First-principles data

When a (001) slab of CHKN2 [P212121] (H termination above CNH, from the bulk band edges) is calculated with DFT-HSE06, the electron affinity (EA) is 0.20 eV.
When the (001) surface of CdZn4Se5 [I-4m2] (ending in half a plane of Zn over Se, Zn, Se, Zn, Se and Zn, from the bulk band edges) is calculated with DFT-HSE06, the electron affinity (EA) is 3.86 eV.
When a (001) slab of ordered Mg0.125Zn0.875O [Cm] (MgZnO2 termination above Zn2O2, from the bulk band edges) is calculated with DFT-r2SCAN, the electron affinity (EA) is 4.08 eV.
When the (110) surface of Co2(OH)3Cl [C2/m] (ending in half a plane of Co over H, from the bulk band edges) is calculated with DFT-HSE06, the electron affinity (EA) is 2.82 eV.
We ran DFT-HSE06 on the (0001) surface of α-Sr3(PO4)2 [R-3m] (ending in Sr over 3 O, from the bulk band edges) and found that its electron affinity (EA) is -2.06 eV.
When a (10-11) slab of SnRh2MgO6 [R3] (half a layer of O termination above Rh, O, O and Sn, from the bulk band edges) is calculated with DFT-HSE06, the electron affinity (EA) is 3.60 eV.
We ran DFT-HSE06 on a (11-20) slab of CsNO3 [P31] (O (out of 3 O) termination above O, CsN (out of Cs3N3O2), half a layer of O and 2 O, from the bulk band edges) and found that its electron affinity (EA) is 1.65 eV.
We ran DFT-HSE06 on the (100) surface of Zn3Sb4O6F6 [I-43m] (ending in half a plane of O2F2 over 2 Sb, from the bulk band edges) and found that its electron affinity (EA) is 3.43 eV.
When the (001) surface of La11Y5O24 [C2] (ending in LaO2 over Y2O2, LaO2 and LaO2, from the bulk band edges) is calculated with DFT-HSE06, the electron affinity (EA) is 0.79 eV.
When a (110) slab of Cs2PoI6 [Fm-3m] (half a layer of I termination above Cs2PoI2, from the bulk band edges) is calculated with r²SCAN+rVV10, the electron affinity (EA) is 4.61 eV.
We ran r²SCAN+rVV10 on the (102) surface of Pb2Cu(OH)4Cl2 [P4mm] (ending in Pb over 2 O, from the bulk band edges) and found that its electron affinity (EA) is 3.73 eV.
We ran DFT-HSE06 on a (102) slab of Bi2ErO4Br [P4/mmm] (O termination above O and Bi, from the bulk band edges) (remark: 4f levels left out) and found that its electron affinity (EA) is 3.97 eV.
When a (100) slab of TiGeVO6 [P42nm] (3 O termination above TiGeV, from the bulk band edges) is calculated with DFT-HSE06, the electron affinity (EA) is 5.33 eV.
When a (010) slab of ordered Sr0.5Ca0.5SnO3 [Pmn21] (2 O termination above Ca, from the bulk band edges) is calculated with DFT-HSE06, the electron affinity (EA) is 4.08 eV.
When a (111) slab of elpasolite InNaCs2F6 (half a layer of Na termination above CsF3, from the bulk band edges) is calculated with DFT-HSE06, the electron affinity (EA) is 0.26 eV.
When a (001) slab of perovskite RhTbO3 (2 O termination above O, from the bulk band edges) is calculated with DFT-r2SCAN (remark: 4f levels left out), the electron affinity (EA) is 3.77 eV.